Calculated properties

Calculations on a freestanding (100) thin film (t = 0.16 nm) of molybdenum (Mo) (Im-3m) (1-atom-thick layer) with PBEsol on rescaled r2SCAN geometries (remark: this method missed its lab check on elements' work functions; the relaxation wasn't fully converged) yield a WF of 4.26 eV.